## tetragonal HfPt9Ga2 [P4/mmm, tetragonal]
r2SCAN meta-GGA results
real relative permittivity (n² − k²) at 633 nm: 17
imaginary part of the dielectric function at 633 nm: 32

## monoclinic Ba2Pd3Ga2 [C2/m, monoclinic]
r2SCAN meta-GGA results
real relative permittivity (n² − k²) at 633 nm: -2.1
imaginary part of the dielectric function at 633 nm: 10

## orthorhombic PtTe [Cmcm, orthorhombic]
r2SCAN meta-GGA results
real relative permittivity (n² − k²) at 633 nm: -5.9
imaginary part of the dielectric function at 633 nm: 13

## Ti4InC2Sb [P-6m2]
r2SCAN meta-GGA results
real relative permittivity (n² − k²) at 633 nm: -3.0
imaginary part of the dielectric function at 633 nm: 18

## rhombohedral Sb8S3 [R-3m, rhombohedral]
r2SCAN+rVV10 results
real relative permittivity (n² − k²) at 633 nm: 18
imaginary part of the dielectric function at 633 nm: 32

## tetragonal ScHf2AuN [P4/mmm, tetragonal]
r2SCAN meta-GGA results
real relative permittivity (n² − k²) at 633 nm: 12
imaginary part of the dielectric function at 633 nm: 17

## hexagonal Mn2InC [P63/mmc, hexagonal]
r2SCAN meta-GGA results
real relative permittivity (n² − k²) at 633 nm: 6.2
imaginary part of the dielectric function at 633 nm: 23

## tetragonal SrCaBi2 [P4/mmm, tetragonal]
r2SCAN+rVV10 results
real relative permittivity (n² − k²) at 633 nm: -0.71
imaginary part of the dielectric function at 633 nm: 4.5

## TaNb6W [P4/mmm]
r2SCAN meta-GGA results
real relative permittivity (n² − k²) at 633 nm: -1.2
imaginary part of the dielectric function at 633 nm: 20

## tetragonal Ti2NbAu [P4/mmm, tetragonal]
r2SCAN meta-GGA results
real relative permittivity (n² − k²) at 633 nm: -5.6
imaginary part of the dielectric function at 633 nm: 22

## cubic NiCuAuZn [F-43m, cubic]
r2SCAN meta-GGA results
real relative permittivity (n² − k²) at 633 nm: -3.7
imaginary part of the dielectric function at 633 nm: 17

## orthorhombic Hf3PdPt2Zn2Al [Amm2, orthorhombic]
r2SCAN meta-GGA results
real relative permittivity (n² − k²) at 633 nm: 9.4
imaginary part of the dielectric function at 633 nm: 26

## AgCo3Pd2Se8 [R3m]
r2SCAN meta-GGA results
real relative permittivity (n² − k²) at 633 nm: 4.8
imaginary part of the dielectric function at 633 nm: 18

## hexagonal Hf5AuSb3 [P63/mcm, hexagonal]
r2SCAN meta-GGA results
real relative permittivity (n² − k²) at 633 nm: 0.93
imaginary part of the dielectric function at 633 nm: 21

## cubic La4RhIn12 [Im-3m, cubic]
r2SCAN meta-GGA results
real relative permittivity (n² − k²) at 633 nm: -9.6
imaginary part of the dielectric function at 633 nm: 26

## monoclinic PrMn7O12 [C2/m, monoclinic]
r2SCAN+U results
real relative permittivity (n² − k²) at 633 nm: 1.4
imaginary part of the dielectric function at 633 nm: 2.0

## monoclinic Sc2Ta [C2/m, monoclinic]
r2SCAN meta-GGA results
real relative permittivity (n² − k²) at 633 nm: 2.2
imaginary part of the dielectric function at 633 nm: 29

## hexagonal La2PdP2 [P63/mmc, hexagonal]
r2SCAN meta-GGA results
real relative permittivity (n² − k²) at 633 nm: 6.5
imaginary part of the dielectric function at 633 nm: 13

## RbMg4Mn6O15 [Im-3m]
r2SCAN+U results
real relative permittivity (n² − k²) at 633 nm: 2.8
imaginary part of the dielectric function at 633 nm: 0.80

## orthorhombic BaNiZn4 [Immm, orthorhombic]
r2SCAN meta-GGA results
real relative permittivity (n² − k²) at 633 nm: -6.2
imaginary part of the dielectric function at 633 nm: 15

## tetragonal ScNiCuSi2 [I-4m2, tetragonal]
r2SCAN meta-GGA results
real relative permittivity (n² − k²) at 633 nm: 1.6
imaginary part of the dielectric function at 633 nm: 13

## Hf2TaVGe2 [Immm]
r2SCAN meta-GGA results
real relative permittivity (n² − k²) at 633 nm: 1.3
imaginary part of the dielectric function at 633 nm: 24

## monoclinic Cu8Zn2Ga [C2/m, monoclinic]
r2SCAN meta-GGA results
real relative permittivity (n² − k²) at 633 nm: -15
imaginary part of the dielectric function at 633 nm: 2.9

## hexagonal Au10In3 [P63/m, hexagonal]
r2SCAN meta-GGA results
real relative permittivity (n² − k²) at 633 nm: -12
imaginary part of the dielectric function at 633 nm: 8.3

## orthorhombic CaSn [Cmcm, orthorhombic]
r2SCAN meta-GGA results
real relative permittivity (n² − k²) at 633 nm: 17
imaginary part of the dielectric function at 633 nm: 15

## In3Ga3Bi [R-3]
r2SCAN meta-GGA results
real relative permittivity (n² − k²) at 633 nm: -35
imaginary part of the dielectric function at 633 nm: 28

## BaZnSbF [P4/nmm]
r2SCAN meta-GGA results
real relative permittivity (n² − k²) at 633 nm: 13
imaginary part of the dielectric function at 633 nm: 0.81

## orthorhombic WAlSi [Fdd2, orthorhombic]
r2SCAN meta-GGA results
real relative permittivity (n² − k²) at 633 nm: 20
imaginary part of the dielectric function at 633 nm: 20

## Sc6InAs2Se3 [C2/m]
r2SCAN meta-GGA results
real relative permittivity (n² − k²) at 633 nm: 1.7
imaginary part of the dielectric function at 633 nm: 11

## monoclinic Sn3IrS8 [C2/m, monoclinic]
r2SCAN+rVV10 results
real relative permittivity (n² − k²) at 633 nm: 9.4
imaginary part of the dielectric function at 633 nm: 0.82

## tetragonal RuCuZn [P4/nmm, tetragonal]
r2SCAN meta-GGA results
real relative permittivity (n² − k²) at 633 nm: -6.2
imaginary part of the dielectric function at 633 nm: 36

## cubic Ba2Ca6Ir [Fm-3m, cubic]
r2SCAN meta-GGA results
real relative permittivity (n² − k²) at 633 nm: -3.3
imaginary part of the dielectric function at 633 nm: 8.6